First-principles data

Within DFT-HSE06, a Sb atom occupying a Mo lattice site (Sb_Mo) in 2H-molybdenum diselenide is found to have a d_NN(Sb–Se) at q = 0 of 2.61 angstrom, a Sb off-site displacement, q = 0 of 0.18 angstrom, a d_NN(Sb–Se) at q = -1 of 2.61 angstrom, a Sb off-site displacement, q = -1 of 0.23 angstrom, a d_NN(Sb–Se) at q = -2 of 2.66 angstrom and a Sb off-site displacement, q = -2 of 0.05 angstrom.